We ran AM05 on Al4SbAs3 [P21] (remark: doubtful: it includes the strain energy of another functional's geometry) and found that its ΔEf is -0.2 eV atom⁻¹.
We ran PBEsol on NaCu2PSe2S2 [Fmm2] and found that its ΔEf is -0.4 eV atom⁻¹.
When hexagonal BaPt4Au [No. 187] is calculated with PET-OMat-S (machine-learned potential), the ΔEf is -0.5 eV atom⁻¹.
When rhombohedral ordered Si2.5Ge1.5C [No. 160] is calculated with optPBE-vdW, the ΔEf is 0.4 eV atom⁻¹.
We ran RPA@r²SCAN on tetragonal B5N4Sb [No. 82] and found that its ΔEf is -0.1 eV atom⁻¹.
When hexagonal La3NiAl5 [No. 189] is calculated with SCAN, the ΔEf is -0.5 eV atom⁻¹.
We ran r2SCAN on tetragonal SrIr2In2 [No. 139] and found that its ΔEf is -0.4 eV atom⁻¹.
We ran HSE06 on monoclinic YSc3Al4Sn4 [No. 8] and found that its ΔEf is -0.5 eV atom⁻¹.
When tetragonal La2AuCu [No. 123] is calculated with r²SCAN+SOC, the ΔEf is -0.5 eV atom⁻¹.
We ran PBEsol on orthorhombic Au2Si [No. 63] and found that its ΔEf is 0.0 eV atom⁻¹.
We ran HSE06 on orthorhombic Pb2IrRhN2 [No. 47] and found that its ΔEf is 0.5 eV atom⁻¹.
When monoclinic Mg2Sn4Te2SSe3 [No. 8] is calculated with LDA (remark: doubtful: it includes the strain energy of another functional's geometry), the ΔEf is -0.6 eV atom⁻¹.
We ran optB88-vdW on hexagonal Ti4C2SbAs [No. 187] and found that its ΔEf is -0.8 eV atom⁻¹.
We ran r²SCAN+SOC on Mo2RhAl9 [P312] and found that its ΔEf is -0.3 eV atom⁻¹.
When LiRb2TeF [P4/mmm] is calculated with PBEsol, the ΔEf is -1.5 eV atom⁻¹.
We ran PBEsol+D3(BJ) on tetragonal Rb2Mg2SbBi [No. 99] (remark: doubtful: it includes the strain energy of another functional's geometry) and found that its ΔEf is -0.5 eV atom⁻¹.
We ran r2SCAN on hexagonal Y2Pt2Te [No. 187] and found that its ΔEf is -1.3 eV atom⁻¹.
We ran SevenNet-0 (machine-learned potential) on tetragonal YCuP2 [No. 119] and found that its ΔEf is -0.9 eV atom⁻¹.
We ran vdW-DF3-opt1 on monoclinic ZrTiC [No. 12] and found that its ΔEf is -0.7 eV atom⁻¹.
When trigonal NiCu3In2 [No. 164] is calculated with TM, the ΔEf is 0.0 eV atom⁻¹.
When monoclinic CdZn2SSe2 [No. 8] is calculated with r2SCAN, the ΔEf is -0.8 eV atom⁻¹.
When tetragonal Ta2Pd [No. 139] is calculated with HSE06, the ΔEf is -0.3 eV atom⁻¹.
We ran r2SCAN on monoclinic Ga2Al2BiSb3 [No. 5] and found that its ΔEf is -0.2 eV atom⁻¹.
When orthorhombic Ga3BP4 [No. 38] is calculated with HSE06, the ΔEf is -0.3 eV atom⁻¹.
When tetragonal YCoGa5 [No. 123] is calculated with MS2, the ΔEf is -0.5 eV atom⁻¹.
When trigonal Cu2Ga2Sn [No. 164] is calculated with HSE06, the ΔEf is 0.1 eV atom⁻¹.
We ran WC on trigonal Ga3AlAsSb3 [No. 156] (remark: doubtful: it includes the strain energy of another functional's geometry) and found that its ΔEf is -0.1 eV atom⁻¹.
We ran PET-OMAD-S (machine-learned potential) on triclinic Zn2GeSiSb3P [No. 1] and found that its ΔEf is 0.0 eV atom⁻¹.
We ran MACE-MPA-0 (machine-learned potential) on orthorhombic Ni2AuSn [No. 63] and found that its ΔEf is -0.1 eV atom⁻¹.
We ran MACE-MPA-0 (machine-learned potential) on hexagonal CsKPdGe2 [No. 187] and found that its ΔEf is 0.0 eV atom⁻¹.
We ran PBEsol on orthorhombic Hf2ZrMoN4 [No. 47] and found that its ΔEf is -1.5 eV atom⁻¹.
When rhombohedral Pt3Cu2 [No. 166] is calculated with PBEsol, the ΔEf is -0.1 eV atom⁻¹.